Simulation summary

[r2SCAN with semicore states] amorphous ternary oxide containing indium and zinc in a mole ratio of 1 to 1, 36 In atoms, undefected host, quenched structure no. 6 (remark: such values missed their lab check, which had only other elements; a learned potential made the glass): mean absolute ¹¹⁵In NQCC (C_Q) over all In nuclei = 224 MHz, mean absolute ¹¹⁵In quadrupolar coupling constant C_Q over the 15 sites coordinated by 5 O atoms = 261 MHz, mean absolute ¹¹⁵In quadrupolar coupling constant C_Q over the 19 sites coordinated by 6 O atoms = 179 MHz
[HSE06] monoclinic Ga2O3, Mg_Ga–Zn_Ga complex, charge -1, spin 1/2, on the Ga site with 4 O at a mean 1.84 Å and the Ga site with 6 O at a mean 2.00 Å, about C1 symmetry, nucleus: Mg with 6 O at 2.01 to 2.14 Å, part of the defect, 2.07 Å from the atom with the most spin (remark: the isotropic part lacks core polarization): ²⁵Mg Fermi contact term a_iso = 2.20 MHz, axial component b of the ²⁵Mg hyperfine tensor (A∥ = A_iso + 2b) = -0.28 MHz
[PBEsol] α-cristobalite SiO2(101) with 4.9 single silanols per nm², band of the O-H stretch of weakly hydrogen-bonded OH bonded to Si (the lower in wavenumber of 2 such; one mode per cell) at the reacting site after the step O-Ru(C5H5)* + HCOOH → O-Ru(O2CH)* + CpH (earlier: RuCp2 binds at O-H and loses Cp as CpH), 1.6 nm² cell (remark: not checked against measurements; the product may have lower forms): absolute IR intensity A per cell (E-field perpendicular to the surface) = 0.0 km/mol
[r2SCAN-D4/SMD//B3LYP-D4] the aqueous cleavage of the Al-P bond of Al(OH)2(H2O)-PH2 (a cluster model of AlP) by HBr, 3 further explicit waters, etchant at 1 mol/L, its parts already together, a path on which the metal first binds the new group (remark: this method missed its lab check; the change with temperature is unreliable; the metal has fewer neighbors than in many solids, so may react far more easily than its film; the metal may hold too few waters; ωB97M-V's barriers on metals are below measured ones): lg(k/s⁻¹) per bond from Eyring theory at 80 °C and c(preassociated etchant) = 1 mol/L = 6.7
[HISS] Zn on Hf's site near the interface of amorphous HfO2 on amorphous InGaZnO4, 2.6 Å into the amorphous HfO2 from interface 2, at a site bonded to 6 O (remark: one site in one model; includes a wider rearrangement of the stack; involves a charge at which the stack's own anions bond to each other; not converged with the cell's size; the same calculation in HSE06 missed its lab check): effective Hubbard correlation energy U of the defect at charge +1 = 1.39 eV, effective Hubbard correlation energy U of the defect at charge 0 = 0.21 eV
[HSE06] bixbyite In2O3 in Ia-3, Be on In's site, charge 0, spin 1/2, on the In site with 6 O at a mean 2.19 Å, about C1 symmetry, nucleus: In with 6 O at 2.09 to 2.21 Å, 2.18 Å from the atom with the most spin (remark: a lower, rearranged state exists; the isotropic part lacks core polarization): A_iso(¹¹⁵In) = -107 MHz, axial component of the ¹¹⁵In hyperfine tensor, (A∥ − a_iso)/2 = -3.34 MHz
[r2SCAN ΔSCF on HSE06 geometries] m-phase HfO2(001) on an amorphous SiO2 layer, O atom (bonded to 2 Si at 1.63 Å and 1 Hf at 2.79 Å; 4.2 Å from the defect's centre; 1.7 Å into the amorphous SiO2 from the interface) at an O vacancy (charge +2; 0.6 Å into the amorphous SiO2 from the interface) in a stack (remark: atoms' shifts narrowly missed their lab check; one small model of the interface; includes this model's interface dipole): O 1s core-level shift relative to the mean binding energy inside the defect-free monoclinic HfO2 = 2.42 eV
[LAK on r2SCAN geometries] zinc-blende SiC (3C, F-43m) containing 7.6×10²⁰ Mg atoms/cm³ in place of 1.56% of the Si atoms, regularly spaced neutral dopants, constrained to the pristine r2SCAN cell, no SO coupling (remark: not checked against measurements; the valence band edge is ill-defined): calculated mean position of the lowest impurity band in the minority spin channel within the gap above E_VBM = 0.18 eV, calculated low-energy edge of the first minority-channel impurity band in the forbidden gap, referenced to the valence band edge = -0.01 eV, calculated lowest minority-spin in-gap IB top above the VBM = 0.62 eV, occupancy of the lowest minority-spin impurity band in the band gap = 93 %, share on Mg of the lowest minority-spin impurity band in the gap = 6 %, projection of the lowest minority-spin in-gap impurity band onto the atoms adjacent to Mg = 49 %
[HISS + one-dimensional multiphonon theory with HSE06 coupling] InGaZnO4 in P2/m, No. 10, Al_Ga–O_i complex, cation-ordered cell, M = 1 μB at charge +1, M = 0 μB at charge 0 (remark: other routes probably dominate; such values missed their lab check badly, and real capture can be far faster): direct nonradiative multiphonon electron capture cross section at T = 300 K, initial charge state +1 = 1.9e-23 cm²
[HSE06] carbon vacancy near the interface of SiO2 with the two polar faces of 4H-SiC in model 3, 0.7 Å from interface 2 toward the 4H-SiC bulk, C face (000-1) of 4H-SiC in contact with SiO2, Si-coordinated site, CN = 4 (remark: one site in one model; the defect moves or rebonds away from this site): total spin moment in charge state 0 = 0.00 μB, minimum Si–Si distance across the vacancy (q = 0) = 3.09 Å
[harmonic transition-state theory on RPBE//rev-vdW-DF2] bond cleavage in TiCl4* giving TiCl3* + Cl* on Si-terminated C54-TiSi2(111) after preadsorption of 17.6 H atoms nm⁻², slab cell with a surface area of 1.36 nm² (remark: the layer has a lower arrangement that the search missed; the barrier may be too high, as the path starts above the reactants' lowest state; the surface itself rearranges; the search may have missed a lower arrangement of the layer; may include a further rebuilding of the surface; may be too fast, as any rise to the separated fragments isn't counted): log10(reaction probability per collision from the gas) at 300 °C, site blocking by the layer ignored = -16.0
[PBEsol] 2H-WS2 in P63/mmc, N on S's site next to a vacancy of W, 2H polytype, at the measured lattice, charge 0, Cs symmetry, local vibrational mode: the 2nd highest of 2: harmonic frequency = 484 cm⁻¹
[G0W0@ωB97X-D3(BJ)//ωB97X-D3(BJ)] gaseous SnCl3Br, name: bromotrichlorotin (remark: not checked against measurements): EB of occupied level 8 (numbered from the HOMO, degenerate levels grouped) = 25.4 eV, EB of occupied level 9 (numbered from the HOMO, degenerate levels grouped) = 26.2 eV
[r2SCAN+rVV10] a 4-atom Zn cluster on bare TaC(100), lowest flat-lying form: shortest intracluster Zn–Zn distance = 2.56 Å, shortest distance to a surface C atom = 2.10 Å, Bader net charge on the supported cluster (positive = electron-deficient) = 0.26 e, Σm_Hirshfeld over the cluster atoms (spin only) = 0.0 μB, adhesion energy relative to the free cluster frozen in its supported geometry (positive = bound) = 5.15 eV
[RPBE ΔSCF on r2SCAN+rVV10 geometries] p(2×2)-O/Ir(111) (0.25 ML, fcc hollow), C atom (bonded to 3 H and N; C-N 1.45 Å; one of 4 alike) of intact adsorbed HfCp(NMe2)3, θ = 0.98 nm⁻² (remark: not checked against measurements; the hole is probably overscreened in this small cell; a charge-transfer final state, so the main line may lie higher): work-function-corrected C 1s BE shift (adsorbate-free surface Φ added) relative to C coordinated to 3 H and one N in tris(dimethylamino)cyclopentadienylhafnium vapor = 0.23 eV
[r2SCAN molecular dynamics] initially bare amorphous HfO2, then modified (O replaced by 2 Cl: 0.8 per nm²), recoil ejection of Cl from the surface, kick along the outward normal to the Cl atom, which has 2 Cl-Hf bonds to the surface and lies 0.44 Å below the highest atom, 1.19 nm² cell at 0 K (remark: not checked against measurements; the fragment may still share charge with the slab where its flight was stopped; a learned potential made the glass; from the kinematics of one elastic head-on hit from behind, so not a sputtering threshold): minimum incident He ion energy to reach the recoil threshold = 19.1 eV, minimum incident Ne ion energy to reach the recoil threshold = 7.54 eV, minimum incident Ar ion energy to reach the recoil threshold = 7.00 eV, minimum incident Kr ion energy to reach the recoil threshold = 8.34 eV, minimum incident Xe ion energy to reach the recoil threshold = 10.4 eV, incident e⁻ energy at the onset of ejection by direct momentum transfer = 102 keV